First-principles data

Q: What does optB88-vdW on rev-vdW-DF2 geometries give for an ordered monolayer of the sulfonic acid C10H5F17O3S (R-SO3H → RSO3* + ½ H2, R = 1H,1H,2H,2H-perfluorodecyl) on clean Au(111) (remark: this kind of calculation missed its lab check; without the herringbone reconstruction)?
A: The packing density with the lowest energy per molecule (out of 2.29, 2.75 and 3.43) is 3.43 molecules/nm².

Q: What does optB88-vdW on rev-vdW-DF2 geometries give for an ordered monolayer of the thiol C11H25NS (R-SH → RS* + H*, R = 11-aminoundecyl, H* on a surface anion) on bare (-111) surface of the monoclinic polymorph of ZrO2 (remark: this kind of calculation missed its lab check; at one density or more, protons moved, so the layer isn't quite the equation's product)?
A: The packing density with the lowest energy per molecule (out of 2.25 and 4.51) is 2.25 molecules/nm².

Q: What does BEEF-vdW on rev-vdW-DF2 geometries give for an ordered monolayer of the thiol C6H5F9S (R-SH → RS* + H*, R = 1H,1H,2H,2H-perfluorohexyl, H* on a surface anion) on bare (001) surface of the monoclinic polymorph of HfO2 (remark: this kind of calculation missed its lab check; at one density or more, includes a rearrangement of the surface)?
A: The packing density with the lowest energy per molecule (out of 1.9, 2.53 and 3.79) is 1.90 molecules/nm².

Q: What does BEEF-vdW on rev-vdW-DF2 geometries give for an ordered monolayer of the carboxylic acid C12H25NO2 (R-COOH → RCOO* + ½ H2, R = 11-aminoundecyl) on bare W(110) (remark: this kind of calculation missed its lab check; at one density or more, a carboxylate has bent over, and binds through its carbon too)?
A: The packing density with the lowest energy per molecule (out of 3.54, 4.04 and 4.72) is 4.04 molecules/nm².

Q: What does optB88-vdW on rev-vdW-DF2 geometries give for an ordered monolayer of the thiol C11H22S (R-SH → RS* + H*, R = undec-10-enyl, H* on a surface anion) on uncoated GaN(10-10) substrate (remark: this kind of calculation missed its lab check)?
A: The packing density with the lowest energy per molecule (out of 2.43, 3.04 and 4.06) is 3.04 molecules/nm².

Task: estimate the rev-vdW-DF2 result for an ordered monolayer of the aminosilane C8H21NSi (O-H* + R-SiMe2(NMe2) → O-SiMe2R* + HNMe2, R = butyl) on Si(111), with one OH on each top Si atom (remark: this kind of calculation missed its lab check).
Answer: packing density with the lowest energy per molecule (out of 2.23, 2.61 and 3.13) 2.23 molecules/nm²

Q: What does optB88-vdW on rev-vdW-DF2 geometries give for an ordered monolayer of the alcohol C10H5F17O (R-OH → RO* + H*, R = 1H,1H,2H,2H-perfluorodecyl, H* on a surface anion) on bare α-Al2O3(1-102) (remark: this kind of calculation missed its lab check)?
A: The packing density with the lowest energy per molecule (out of 2.05, 2.74 and 3.08) is 2.05 molecules/nm².

Task: estimate the rev-vdW-DF2 result for an ordered monolayer of the carboxylic acid C5H10O2 (R-COOH → RCOO* + ½ H2, R = butyl) on bare Rh(111) (remark: this kind of calculation missed its lab check).
Answer: packing density with the lowest energy per molecule (out of 4.02, 4.6 and 5.36) 4.60 molecules/nm²

Task: estimate the rev-vdW-DF2 result for an ordered monolayer of the phosphonic acid C11H23O3P (R-PO(OH)2 → RPO3H* + ½ H2, R = undec-10-enyl) on clean Al(111) (remark: this kind of calculation missed its lab check).
Answer: packing density with the lowest energy per molecule (out of 3.63, 4.15 and 4.84) 3.63 molecules/nm²

Task: estimate the rev-vdW-DF2 result for an ordered monolayer of the aminosilane C11H19NSi (O-H* + R-SiMe2(NMe2) → O-SiMe2R* + HNMe2, R = benzyl) on 4H-SiC(0001), with one OH on each top Si atom (remark: this kind of calculation missed its lab check; on the hexagonally stacked one of this polytype's two terraces).
Answer: packing density with the lowest energy per molecule (out of 2.04, 2.44 and 3.05) 2.04 molecules/nm²

Task: estimate the rev-vdW-DF2 result for an ordered monolayer of the carboxylic acid C12H24O3 (R-COOH → RCOO* + ½ H2, R = 11-hydroxyundecyl) on bare Ta(110) (remark: this kind of calculation missed its lab check; at one density or more, a carboxylate has bent over, and binds through its carbon too).
Answer: packing density with the lowest energy per molecule (out of 3.72, 4.35 and 5.21) 3.72 molecules/nm²

Q: What does optB88-vdW on rev-vdW-DF2 geometries give for an ordered monolayer of the amine C12H27N (R-NH2 → RNH2*, R = dodecyl) on bare tetragonal SrTiO3(001), TiO2-ended (remark: this kind of calculation missed its lab check)?
A: The packing density with the lowest energy per molecule (out of 3.3 and 4.95) is 3.30 molecules/nm².